Computed values

revTPSS gives Ba3SrCl8 in Pm-3m (remark: doubtful: it includes the strain energy of another functional's geometry) an energy of mixing from SrCl2 and BaCl2 in the Fm-3m structure of 5.065 meV/atom.